formula  symmetry  method  remark  formation energy referenced to the Immm phases of SrPb2Te3 and SrPb2Se3 [meV/atom]
Sr2Pb4TeSe5  C2  mBEEF  doubtful: it includes the strain energy of another functional's geometry  9.488